DFT results

| Compound | Symmetry | Case | Method | Density of states N(E) averaged over approximately EF ± 0.2 eV [states/eV per atom] |
|---|---|---|---|---|
| CdPbSe2 | P-6m2 | same cell size and shape as PbZnSe2 | r2SCAN+rVV10 | 0.379 |